First-principles data

With r2SCAN on HSE06 geometries, we obtain for a H(i)-Ga(Al) pair in wurtzite AlN (charge 0, spin 1/2, about Cs symmetry, nucleus: N with 4 Al at 1.88 to 1.93 Å and 1 H at 2.11 Å, 2.11 Å from the atom with the most spin) (remark: this charge is never the stable one) a quadrupole coupling eQVzz/h of ¹⁴N of 0.18 MHz and a net spin on the atom (in its Voronoi cell) of 0.066 electrons.
Calculations on a Zn(Ga)-Li(Ga) pair in wurtzite GaN (charge -1, spin 1, about Cs symmetry, nucleus: N with 2 Ga at 1.92 Å, 1 Zn at 2.00 Å and 1 Li at 2.19 Å, 3.56 Å from the atom with the most spin) with r2SCAN on HSE06 geometries yield a quadrupole coupling eQVzz/h of ¹⁴N of 3.88 MHz and a net spin on the atom (in its Voronoi cell) of 0.708 electrons.